DFT results

- a free-standing (011) film of 8 cation layers cut from polar orthorhombic (Pca21) ZrO2, polar axis c, with 1 × (O replaced by N on the positive face and H⁺ added on the negative face) per 38 Å² cell: HSE06 on r2SCAN+rVV10 geometries (remark: not checked against measurements; rough, as the bare film leaves this phase) ΔE_rxn per surface charge pair for bare slab + NH₃ → modified slab + H₂O 2.416 eV
- unsupported 6-cation-layer (001) slab cleaved from ferroelectric o-Hf₀.₅Zr₀.₅O₂ (Pca21), c as the polar axis, Hf layers alternating with Zr layers, 26 Å² surface cell with 4 H₂O added to each side and 1 H⁺ removed from the positive side and placed on the negative side: HSE06 on r2SCAN+rVV10 geometries (remark: not checked against measurements; rough, as the bare film leaves this phase) total adsorption energy E_ads of H₂O per cell, referenced to the clean film (negative = exothermic) -7.084 eV